When an O atom (bonded to 2 In, 1 Ga and 1 Zn; to 1 In, 1 Ga and 1 Zn without the defect; 3.41 Å from the defect) at interstitial H (charge +1; as a hydroxyl; nearest metals Zn at 2.6 Å, In at 2.6 Å, In at 2.7 Å, Ga at 3.3 Å and Ga at 3.6 Å) in underdense amorphous InGaZnO4 of density 4.75 g/cm³ is calculated with LAK on r²SCAN geometries (remark: such values missed their lab check; a learned potential made the glass; includes a lasting rearrangement of the glass), the C_Q(¹⁷O) is 3.08 MHz.